First-principles data

Task: estimate the r2SCAN meta-GGA result for Mo3Co (space group Pm-3n).
Answer: DOS near EF (about ±0.4 eV) 0.876 states/eV per atom, DOS spin polarization near EF -19.22 % and largest single-site spin moment (m_max) 1.584 Bohr magnetons

Q: What does DFT (PBEsol) give for the (001) surface of Ti2Mo intermetallic (space group I4/mmm) (18.9 Å thick film)?
A: The surface energy is 1.62 J/m^2.

Q: What does HISS give for the neutral point defect V_Al (site 1 of 2) in ordered Sc0.375Ga0.375Al0.25N (space group P-4) (periodic cell with 32 atoms) (remark: doubtful: the cell, or its vacuum, may be too small for this result)?
A: The calculated largest gap near EF is 1.620 eV.

Q: What does r2SCAN+SOC give for Mo3Al8 (space group C2/m)?
A: The V/N is 14.9 A^3/atom.

Task: estimate the r2SCAN meta-GGA result for the point defect In_Ga (5-fold site) in Fr2Ga3 intermetallic (space group Fmmm) (1-in-18 replacement).
Answer: a-axis lattice constant 8.914 Å, lattice parameter b 8.912 Å, lattice parameter c 17.47 Å, average distance from the impurity site to the 5 nearest atoms 2.786 Å and change in average atomic volume 1.223 %

Task: estimate the r2SCAN+D3(BJ)-ATM result for the neutral point defect V_Zn (site 4 of 4) in Hf3CuZn8 intermetallic (space group Cm) (periodic cell with 36 atoms).
Answer: DOS near EF (about ±0.4 eV) 0.562 states/eV per atom

Q: What does r2SCAN meta-GGA give for the point defect Na_Ca in calcium lanthanum hafnium oxide (CaLa2HfO6) (space group P21/c) (1-in-4 replacement)?
A: The a-axis lattice constant is 5.772 Å, the lattice parameter b is 6.016 Å, the lattice parameter c is 10.09 Å, the average distance from the impurity site to the 6 nearest atoms is 2.352 Å and the change in average atomic volume is -0.133 %.

Task: estimate the PET-OMAD-S (machine-learned potential) result for PdAuIn2 intermetallic (space group P4/mmm) (remark: without LO-TO splitting).
Answer: top zone-centre optical mode 157 cm-1

Task: estimate the r2SCAN meta-GGA result for the neutral point defect V_S (next to 1 Al, 2 Cr and 1 Zn) in zinc chromium aluminum sulfide (ZnCrAlS4) (space group Imma) (28-atom cell, μi = μi(pure element)).
Answer: energy of formation 3.92 eV

Q: What does rev-vdW-DF2 give for the (10-10) surface of CaPt2In intermetallic (space group P63/mmc) (3.9 Å thick film) (remark: doubtful: it includes the strain energy of another functional's geometry)?
A: The surface energy is 1.41 J/m^2.

Task: estimate the r2SCAN meta-GGA result for the (100) surface of Cs2NbCl4I2 (space group I4/mmm) (11.6 Å film).
Answer: average nearest-neighbor distance 2.795 Å, distance between the top and bottom atomic planes of the slab 11.16 Å and shortest interatomic distance d_min 2.391 Å

Task: estimate the BEEF-vdW result for the point defect Si_C in orthorhombic dimolybdenum carbide (dopant: Si, 25%).
Answer: DOS near EF (about ±0.4 eV) 0.653 states/eV per atom

Q: What does HSE06 hybrid DFT give for lanthanum cobalt nickel oxide (La4Co3NiO10) (space group P-1)?
A: The calculated bandgap energy is 2.70 eV.

Q: What does r2SCAN meta-GGA give for the point defect Li_Mg (6-fold site) in magnesium palladium oxide (Mg2PdO4) (space group Imma) (1-in-16 replacement)?
A: The total magnetization of the cell is 1 Bohr magnetons and the largest single-site spin moment (m_max) is 0.116 Bohr magnetons.

Q: What does DFT (PBEsol) give for the neutral point defect C_i in hafnium zirconium titanium nitride (Hf3Zr3TiN8) (space group R-3m) (60-atom cell, μi = μi(pure element)) (remark: doubtful)?
A: The energy of formation is 3.62 eV.

Q: What does r2SCAN meta-GGA give for pyrochlore lead pyrotantalate?
A: The V/N is 14.1 A^3/atom.